Computed values

compound; symmetry; system; method; net spin magnetic moment per cell [μB]; largest local magnetic moment (spin contribution) [μB]
HfSnO4 (hafnium tin oxide); I-4m2, no. 119; Sc at the Hf position, 1-in-5 replacement; WC; 1; 0.121